Calculated properties

Within DFT-r2SCAN, orthorhombic Ni2PdB in Cmcm is found to have a σ_abs/V for a small spherical nanoparticle in water at λ = 400–700 nm of 21 μm²/μm³ and a σ_abs/V for a small spherical nanoparticle in water at λ = 700–1350 nm of 4.1 μm²/μm³.